## α-cristobalite SiO2(101) with 4.9 single silanols per nm², band of the C-C stretch of CH bonded to two C and Hf (the lower in wavenumber of 2 such; 2 modes per cell) at the reacting site after the step O-H* + HfCp2Cl2 → O-Hf(C5H5)2Cl* + HCl, 1.6 nm² cell
GGA-PBEsol results
remark: the product may have lower forms
mean length of the stretching bonds: 1.418 Å